Simulation summary

PW6B95-D3(BJ)//ωB97X-D3(BJ) predicts that the protolysis of V(N(CH3)2)4 by N2H4 in the gas phase, giving V(N(CH3)2)3(NH2NH) and HN(CH3)2 (remark: the same calculation in ωB97M-V missed its lab check on transition metals' reaction enthalpies) has a ΔrH(298 K) of 1.4 kJ/mol.

r2SCAN+rVV10 predicts that wz-ZnS with a cation-site Cd concentration of 8.33% (fully relaxed Zn44Cd4S48 supercell, one special quasi-random structure) (remark: the same calculation in HSE06 missed its lab check) has a calculated bandgap energy (counting any defect levels) of 2.62 eV.

PBEsol at r2SCAN's lattice gives the Al–Y complex (Al_La–Y_La) in A-type La2O3 (charge 0, C1 but nearly Cs symmetry, local vibrational mode: the 2nd highest of 4, mostly of atoms other than the defect's Al) (remark: its lab check passed, but had no case like this) an ω_harm of 657 cm⁻¹.

HSE06-D3(BJ)//r2SCAN+rVV10 with a ωB97M-V cluster correction gives the etch step (*C)3Si• + NF3(g) → (*C)3SiF + NF2(g) (the dangling bond taking F from NF3) on (0001) face of 4H-SiC with one hydrogen atom bonded to every surface silicon atom (0.98 nm² surface cell) (remark: not checked against measurements; on the hexagonally stacked one of this polytype's two terraces) a reactant adsorption energy (negative if bound) of -0.11 eV, an energy of reaction for infinitely separated reactants and products of -4.27 eV, a reaction energy from separated reactants to adsorbed products of -4.37 eV and a desorption energy E_des of the volatile product of 0.10 eV.

HSE06 on r2SCAN geometries gives an O atom (bonded to 4 Zn; 3.37 Å from the defect) at an O vacancy (charge +2; the missing O was bonded to 4 Zn; nearest metals Zn at 2.3 Å, Zn at 2.4 Å, Zn at 2.6 Å, Zn at 3.3 Å and Zn at 3.4 Å) in amorphous Ga-Zn mixed oxide with a molar Ga-to-Zn ratio of 1:5 (remark: such values missed their lab check; a learned potential made the glass; the sign means little, as η is near 1) a ¹⁷O quadrupole coupling constant (C_Q) of 3.54 MHz.

HSE06 (partly with r2SCAN force constants) + T-matrix and Boltzmann transport predicts that substitutional C on the Be site (C_Be) in wurtzite BeO (space group P6_3mc) (q = -2, C relaxed off-site to a vacancy–interstitial-like geometry, no electron–phonon scattering, defect density 1e20 cm⁻³, isotropic average) (remark: the same calculation in r2SCAN missed its lab check on dopants that give free carriers; the defect's scattering is probably a little low) has a relative decrease in lattice thermal conductivity κL at 300 K of 67 % and an added lattice thermal resistivity Δ(1/κL) at 300 K of 5.2 m K/kW.

G0W0 from r2SCAN + r2SCAN relaxation energies gives Nb on Mg's site in rutile MgF2 (space group P42/mnm) (remark: less sure for a partly filled d or f shell; an unsure finite-size correction; the host's gap may be too narrow; a doubtful quasiparticle; not converged with the cell's size; not checked against measurements) a (2+/3+) CTL above the VBM of 3.50 eV.

r2SCAN with HSE06 band edges predicts that substitutional Er on the Al site (Er_Al) in yttrium aluminum garnet (Y3Al5O12) (16a site, 6-fold coordinated by O, average neighbour distance 1.92 Å, at the chemical potentials giving the lowest formation energy, μ_Er = -1.31 eV and μ_Al = -0.2 eV referenced to the elements) (remark: not converged with the cell's size; the guest's 4f shell is frozen; not checked against measurements) has a defect formation energy at the valence band maximum (q = 0) of 1.00 eV and an E_form (EF at midgap) of 1.00 eV.

HSE06 gives hydrogen interstitial defect in a-In-Sn-O, In/Sn = 5/1 (structure 6, 155 atoms per cell, EF = EC, μ = ½E(H2)) (remark: a learned potential made the glass; not checked against measurements; includes a lasting rearrangement of the glass) a lowest formation energy over all sites for a hydroxyl next to two trapped electrons at charge -1 of 0.94 eV.

r2SCAN ΔSCF gives the F–vacancy complex (F_O–V_Ge) in quartz-type GeO2 (charge -3, atom: F with 1 Ge at 1.72 Å, part of the defect) (remark: such values missed their lab check, which had only other elements; an unsure alignment) a F 1s core-level binding energy shift relative to substitutional F on the O site in charge state +1 of -3.93 eV and an initial-state F 1s binding-energy shift with respect to the F_O defect with charge +1 of -4.25 eV.

HSE06 gives a Co interstitial (Co_i) in α-Al2O3 (space group R-3c) (charge 0, spin 1/2, about C1 symmetry, nucleus: Co with 4 O at 1.91 to 2.24 Å and 1 Al at 2.07 Å, part of the defect and with the most spin) (remark: this charge is never the stable one) a net unpaired spin inside the atomic Voronoi polyhedron of 1.116 electrons, a net s-electron spin within the atom's projector augmented-wave sphere of -0.018 electrons, a spin-up minus spin-down p occupation in the atom's PAW sphere of -0.009 electrons and a d contribution to the site's PAW-sphere spin magnetisation of 1.129 electrons.

r²SCAN predicts that an O atom (bonded to 1 In, 1 Ga and 1 Zn; 3.83 Å from the defect) at interstitial H (charge +1; as a hydroxyl; nearest metals In at 2.5 Å, In at 2.6 Å, Ga at 2.9 Å, In at 3.2 Å and In at 3.5 Å) in amorphous InGaZnO4 of low density (5.53 g/cm³) (remark: such values missed their lab check; a learned potential made the glass) has a ¹⁷O quadrupole coupling constant (C_Q) of 5.67 MHz and an EFG tensor asymmetry of 0.18.

PBEsol on r2SCAN geometries predicts that Sb_i diffusion in TaC (space group Fm-3m) (remark: not checked against measurements) has a migration energy for three-dimensional diffusion of 4.44 eV, a solution energy at the highest saddle point, relative to bulk Sb of 17.42 eV, a relative energy of the true interstitial configuration, referenced to the most stable configuration with the atom on a host site of 3.41 eV and an activation energy for migration as a true interstitial, with no stop on a host atom's site of 1.23 eV.

rev-vdW-DF2 predicts that breakdown of Hf(NH3)I already adsorbed on Hf/N-terminated HfN(100) into HfI* and NH3* (remark: the saddle is mainly another motion than the bond's breaking) has a Hf-N bond length in the transition state (breaking bond) of 2.40 angstrom, an imaginary frequency of the transition state (magnitude, rigid slab) of 20 cm⁻¹, a total net Bader charge of the adsorbed species in the TS geometry of 0.21 e and an E_ZPE(TS) − E_ZPE(IS) of -0.01 eV.

r²SCAN predicts that a threefold-coordinated Si with two O and one Si neighbours and an unpaired dangling bond, near the SiO2/Si(111) interface (1.4 Å into the amorphous SiO2 from interface 1, total charge 0, reaction: Si• + HF → Si-F + H) (remark: one path at one site in one model; the released atom ends up bonded, not free; not checked against measurements) has an initial-state energy relative to the isolated neutral dangling bond and gas-phase HF of -0.21 eV and a ΔETS vs. DB⁰ + HF(g) of -0.10 eV.

r2SCAN-D4/SMD//B3LYP-D4 predicts that the aqueous oxidation of the Si-Ge bond of SiH2(OH)-GeH3 (a cluster model of SiGe) by H2O2 with F⁻ (3 further explicit waters, etchant at 1 mol/L, its parts already together, multistep oxidation) (remark: this method missed its lab check) has a G_rel of the reactant complex (RC) at 25 °C, with the infinitely separated reactants set to zero of 5.1 kJ/mol, a Gibbs energy of activation for TS1 measured from the separated reactants (Si-O formation and H transfer, 25 °C) of 42.5 kJ/mol, a Gibbs free energy of the first intermediate (adduct) relative to the separated reactants at 25 °C of 37.6 kJ/mol, a ΔG‡ of TS2 (2 H transfers) measured from the separated reactants at 25 °C of 40.6 kJ/mol, a Gibbs free energy of the second intermediate (adduct) relative to the separated reactants at 25 °C of 39.8 kJ/mol and a relative free energy of the third TS with respect to the separated reactants, Ge-O forms, Si-Ge breaks, O-O breaks and H transfers, 25 °C of 21.0 kJ/mol.